| compound | system | functional | remark | added area-specific resistance vs. the undoped boundary [fΩ m²] | RA product [fΩ m²] | mean electron reflection probability [%] | area-normalized Landauer conductance [×10¹⁵ S/m²] |
|---|---|---|---|---|---|---|---|
| Ru-decorated (001) Σ5 twist GB in BCC Mo | on Mo sites, solute coverage 1.01 atoms/nm² | PBEsol + Landauer transport | the same calculation in r2SCAN missed its lab check on pure metals' clean boundaries; may not be converged | 0.030 | 1.10 | 58.3 | 0.5306 |
| Ru_Al at the Σ3 (112)[1-10] STGB in L1₂ Al3Sc | 1.22 solutes per nm² of boundary | PBEsol + Landauer transport | the same calculation in r2SCAN missed its lab check on pure metals' clean boundaries; may not be converged | 0.45 | 2.19 | 55.3 | 0.2524 |
| Ru at the Σ5 (001) twist grain boundary in fcc Rh | substituting for Rh, 1.38 solute atoms per nm² | PBEsol + Landauer transport | the same calculation in r2SCAN missed its lab check on pure metals' clean boundaries; may not be converged | 0.016 | 0.437 | 50.9 | 1.163 |
| Ti occupying Al sites at a symmetric tilt boundary in CsCl-type NiAl (Σ = 5, boundary plane (210), tilt axis [001]) | 2.73 solutes per nm² of boundary | PBEsol + Landauer transport | the same calculation in r2SCAN missed its lab check on pure metals' clean boundaries; may not be converged | 0.189 | 0.972 | 49.9 | 0.5129 |
| Sn substituting for Ti at the (131) twin boundary in C54 TiSi2 | 1.37 solute atoms per nm², with a the shortest axis and c the longest | r2SCAN + Landauer transport | this method missed its lab check on pure metals' clean boundaries; may not be converged | 0.050 | 1.99 | 55.4 | 0.2786 |
| carbon-containing Σ = 5 (001) twist boundary in face-centred cubic Ir | interstitial solute, areal density 2.71 nm⁻² | PBEsol + spin-orbit coupling + Landauer transport | the same calculation in r2SCAN missed its lab check on pure metals' clean boundaries; may not be converged | -0.010 | 0.602 | 53.7 | 0.8909 |
| Si at the Σ3 (112)[1-10] symmetric tilt grain boundary (coherent twin) in bcc W | substituting for W, 1.36 solute atoms per nm² | PBEsol + spin-orbit coupling + Landauer transport | the same calculation in r2SCAN missed its lab check on pure metals' clean boundaries; the functionals differ widely on the added resistance; may not be converged | 0.12 | 1.30 | 50.5 | 0.3871 |
| magnesium at the Σ27 (115)[1-10] symmetric tilt grain boundary in fcc Cu | on Cu sites, solute coverage 1.0 atoms/nm² | LAK + Landauer transport | the same calculation in r2SCAN missed its lab check on pure metals' clean boundaries; may depend on the cell's size; may not be converged; the boundary changed form in its last relaxation | 0.007 | 0.132 | 12.9 | 0.9814 |